We ran DFT-PBEsol on TlMo₃Te₃ (P6₃/m) and found that its formation enthalpy is -0.27 eV per atom.
We ran DFT-r2SCAN on Cu₃Co₉O₁₆ (C222) and found that its formation enthalpy is -1.23 eV per atom.
We ran DFT-HSE06 on Ag2SeF6 (P42/mnm) and found that its formation enthalpy is -1.40 eV per atom.
When KLiS (P6₃/mmc) is calculated with DFT-r2SCAN, the formation enthalpy is -1.38 eV per atom.
When Cu₈Mg₁₆PdIn₇Se₃₂ (P1) is calculated with r2SCAN+rVV10, the formation enthalpy is -0.92 eV per atom.
Measurements on SiO2 (P41212) find a formation enthalpy of -909 kJ/mol (α-cristobalite, 298 K). When alpha-cristobalite SiO₂ (P4₁2₁2) is calculated with DFT-r2SCAN, the formation enthalpy is -3.02 eV per atom.
We ran DFT-r2SCAN on ScMo₂O₆ (P4₂/mnm) (spin-restricted) and found that its formation enthalpy is -2.51 eV per atom.
When Bi7ZrGe8Te20 (P3m1) is calculated with r2SCAN+D4, the formation enthalpy is -0.19 eV per atom.